## Si(001) 2x1 (rest of the surface covered with Cl), reaction B(CH3)3(g) → B(CH3)2* + CH3* (dissociative adsorption) at the two atoms of one dimer (bare Si and bare Si), 2.36 nm² surface cell
r2SCAN+rVV10 results
ZPE correction to the activation energy relative to the adsorbed state: 0.02 eV
change in zero-point energy from the separated reactants to the transition state: 0.02 eV
ZPE(adsorbed pre-reaction complex) − ZPE(separated reactants): 0.00 eV
zero-point correction to the reaction energy from the separated reactants to the product: 0.07 eV

## α-cristobalite SiO₂(101) at a hydroxyl coverage of 4.9 nm⁻² (one OH per silanol Si), reaction O-Ta(NMe2)4* → O-TaH(NMe2)3* + MeN=CH2 (β-hydride elimination; following O-H* + Ta(NMe2)5 → O-Ta(NMe2)4* + HNMe2; the grafted Ta is bonded to one O of the surface), 1.63 nm² surface cell
r2SCAN+rVV10 results
remark: the saddle may be that of another motion
zero-point correction to the reaction barrier: -0.14 eV

## fluorinated ZnO(101̄0) in the wurtzite structure, 11.9×10¹⁴ F/cm², ligand transfer F* + SiI4 → I* + SiFI3, which hands I to a top Zn atom (originally bonded to 4 F and 1 O), surface unit cell of 1.34 nm²
r2SCAN+rVV10 results
remark: the surface is metastable, as it has a lower form
ZPE correction to the activation energy from the adsorbed state: -0.01 eV
ZPVE correction to the saddle-point energy relative to isolated reactants: 0.00 eV
zero-point energy change upon adsorption prior to reaction: 0.01 eV
difference in zero-point vibrational energy between the separated products and the separated reactants: 0.01 eV

## clean AlSb (110) facet, reaction Si2H6(g) → SiH3* + SiH3* (dissociative adsorption; SiH3 goes to the Sb atom and SiH3 to the Al atom) at two bonded surface atoms (bare Al and bare Sb), surface cell area 1.61 nm²
r2SCAN+rVV10 results
ZPE correction to the activation barrier, relative to the adsorbed state: -0.04 eV
ΔE_ZPE of the TS with respect to the separated reactants: -0.01 eV
ZPE shift of the initial-state adsorption energy (before reaction): 0.03 eV
zero-point energy correction to the reaction energy from the separated reactants to the product: 0.01 eV